compound & system & method & remark & segregation energy from the film's middle (negative if favorable) [eV per Ge] \\
\hline
substrate-free Hf$_{0.5}$Zr$_{0.5}$O$_{2}$ film 6 cation layers thick, cut parallel to the (101) plane of the tetragonal P42/nmc crystal & indexed on a 3.6 × 3.6 × 5.2 Å cell, Hf and Zr in alternate planes, bare, doped with 1 Ge for Hf per 45 Å² cell, dopants in the second cation layer & r2SCAN+rVV10 & this method missed its lab check & 0.032 \\